DFT results

crystal  system  functional  remark  Δd_1,2/d_bulk (cation layers counted from the surface, average of both surfaces) [%]
free-standing (112) slab of tetragonal (P42/nmc) HfO2 with 3 cation layers  indexed with a = 3.6 Å, b = 3.6 Å, c = 5.2 Å, no adsorbates, symmetry imposed  r2SCAN+rVV10  this method missed its lab check; keeps its phase only while its symmetry is held  -6.2